The reaction O-ZnMe* + NH3 → O-Zn(NH2)* + CH4 (co-reactant's ligand exchange; following O-H* + ZnMe2 → O-ZnMe* + CH4; the grafted Zn is bonded to one O of the surface) on hydroxylated α-cristobalite SiO2(101) (single silanols, 4.9 OH/nm²) (1.63 nm² cell) was studied in RPBE//r2SCAN+rVV10 (remark: r2SCAN+rVV10 missed its lab check on barriers), where its activation energy from the adsorbed state equals 1.14 eV, its transition state energy E_TS referenced to the non-interacting reactants equals 0.74 eV, its reverse barrier from an intermediate equals 1.41 eV and its effective activation barrier E_eff (maximum height of any state above any preceding state, desorption included) equals 1.14 eV. Within r2SCAN+rVV10, a single Au atom adsorbed on a free-standing 2H-WSe2 monolayer at +4% biaxial strain (remark: not checked against measurements) is found to have a formation enthalpy of the neutral defect with respect to fcc Au of 2.84 eV.